Calculated properties

PbCdHgZn₃Se₆ (No. 8) | DFT-PBE (remark: doubtful: the cell and its end members may not have kept one structure) | PbCd₂Zn₃Se₆–PbHg₂Zn₃Se₆ mixing energy (Cm endmembers as reference): 3.760 meV per atom